Simulation summary

Ag10SbPS8 in Cm by SCAN (remark: doubtful: it includes the strain energy of another functional's geometry) => mixing energy relative to Ag₅SbS₄ and Ag₅PS₄ in the Cmc21 structure 2.914 meV per atom